First-principles data

[r2SCAN+rVV10] zinc-blende manganese monotelluride: vibrational free energy at 50 K = 22 meV per atom, vibrational free energy at 100 K = 15 meV per atom, vibrational free energy at 200 K = -13 meV per atom, vibrational free energy at 298 K = -52 meV per atom, vibrational free energy at 600 K = -216 meV per atom, vibrational free energy at 1000 K = -493 meV per atom
[DFT (r2SCAN)] SrZnF4 (I41/a): vibrational free energy at 50 K = 43 meV per atom, vibrational free energy at 100 K = 40 meV per atom, vibrational free energy at 200 K = 24 meV per atom, vibrational free energy at 298 K = -1 meV per atom, vibrational free energy at 600 K = -118 meV per atom, vibrational free energy at 1000 K = -331 meV per atom
[r2SCAN+U] BaMnF₄ (barium manganese tetrafluoride) (Cmc2₁): vibrational free energy at 50 K = 38 meV per atom, vibrational free energy at 100 K = 35 meV per atom, vibrational free energy at 200 K = 18 meV per atom, vibrational free energy at 298 K = -9 meV per atom, vibrational free energy at 600 K = -133 meV per atom, vibrational free energy at 1000 K = -355 meV per atom
[DFT (r2SCAN)] InAsO₄ (indium orthoarsenate) (Pnma): vibrational free energy at 50 K = 73 meV per atom, vibrational free energy at 100 K = 71 meV per atom, vibrational free energy at 200 K = 62 meV per atom, vibrational free energy at 298 K = 45 meV per atom, vibrational free energy at 600 K = -41 meV per atom, vibrational free energy at 1000 K = -210 meV per atom
[DFT (r2SCAN)] LiRhS₂ (P-3m1): vibrational free energy at 50 K = 46 meV per atom, vibrational free energy at 100 K = 44 meV per atom, vibrational free energy at 200 K = 33 meV per atom, vibrational free energy at 298 K = 13 meV per atom, vibrational free energy at 600 K = -89 meV per atom, vibrational free energy at 1000 K = -284 meV per atom
[r2SCAN+rVV10] La₄N₂SeTe₂ (C2/m): vibrational free energy at 50 K = 32 meV per atom, vibrational free energy at 100 K = 27 meV per atom, vibrational free energy at 200 K = 5 meV per atom, vibrational free energy at 298 K = -28 meV per atom, vibrational free energy at 600 K = -170 meV per atom, vibrational free energy at 1000 K = -417 meV per atom
[r2SCAN+rVV10] Ba₂FeS₃ (Pnma): vibrational free energy at 50 K = 30 meV per atom, vibrational free energy at 100 K = 25 meV per atom, vibrational free energy at 200 K = 5 meV per atom, vibrational free energy at 298 K = -26 meV per atom, vibrational free energy at 600 K = -165 meV per atom, vibrational free energy at 1000 K = -409 meV per atom
[DFT (r2SCAN)] Mn₂Ru(CN)₆ (manganese(II) hexacyanoruthenate(II)) (P-31m): vibrational free energy at 50 K = 102 meV per atom, vibrational free energy at 100 K = 101 meV per atom, vibrational free energy at 200 K = 92 meV per atom, vibrational free energy at 298 K = 76 meV per atom, vibrational free energy at 600 K = -5 meV per atom, vibrational free energy at 1000 K = -164 meV per atom
[DFT (r2SCAN)] Co₇Nb₆ mu phase: vibrational free energy at 50 K = 34 meV per atom, vibrational free energy at 100 K = 31 meV per atom, vibrational free energy at 200 K = 15 meV per atom, vibrational free energy at 298 K = -11 meV per atom, vibrational free energy at 600 K = -136 meV per atom, vibrational free energy at 1000 K = -360 meV per atom
[DFT (r2SCAN)] K₃O₃SV (P2₁/m): vibrational free energy at 50 K = 49 meV per atom, vibrational free energy at 100 K = 45 meV per atom, vibrational free energy at 200 K = 28 meV per atom, vibrational free energy at 298 K = 1 meV per atom, vibrational free energy at 600 K = -120 meV per atom, vibrational free energy at 1000 K = -338 meV per atom
[DFT (r2SCAN)] Ta₃W (Immm): vibrational free energy at 50 K = 25 meV per atom, vibrational free energy at 100 K = 21 meV per atom, vibrational free energy at 200 K = 0.0 meV per atom, vibrational free energy at 298 K = -33 meV per atom, vibrational free energy at 600 K = -177 meV per atom, vibrational free energy at 1000 K = -428 meV per atom
[r2SCAN+rVV10] MgSb2F12 (P-1): vibrational free energy at 50 K = 59 meV per atom, vibrational free energy at 100 K = 57 meV per atom, vibrational free energy at 200 K = 45 meV per atom, vibrational free energy at 298 K = 25 meV per atom, vibrational free energy at 600 K = -73 meV per atom, vibrational free energy at 1000 K = -259 meV per atom
[DFT (r2SCAN)] AmNa₅O₆ (C2/m): vibrational free energy at 50 K = 55 meV per atom, vibrational free energy at 100 K = 53 meV per atom, vibrational free energy at 200 K = 43 meV per atom, vibrational free energy at 298 K = 24 meV per atom, vibrational free energy at 600 K = -72 meV per atom, vibrational free energy at 1000 K = -256 meV per atom
[DFT (r2SCAN)] RuO2 (P42/mnm): vibrational free energy at 50 K = 75 meV per atom, vibrational free energy at 100 K = 75 meV per atom, vibrational free energy at 200 K = 69 meV per atom, vibrational free energy at 298 K = 57 meV per atom, vibrational free energy at 600 K = -15 meV per atom, vibrational free energy at 1000 K = -165 meV per atom
[DFT (r2SCAN)] Cd₂CuGaS₄ (Cm): vibrational free energy at 50 K = 34 meV per atom, vibrational free energy at 100 K = 29 meV per atom, vibrational free energy at 200 K = 9 meV per atom, vibrational free energy at 298 K = -22 meV per atom, vibrational free energy at 600 K = -157 meV per atom, vibrational free energy at 1000 K = -396 meV per atom
[r2SCAN+rVV10] Ba₅SnTe₆ (C2/m): vibrational free energy at 50 K = 13 meV per atom, vibrational free energy at 100 K = 3 meV per atom, vibrational free energy at 200 K = -32 meV per atom, vibrational free energy at 298 K = -80 meV per atom, vibrational free energy at 600 K = -269 meV per atom, vibrational free energy at 1000 K = -581 meV per atom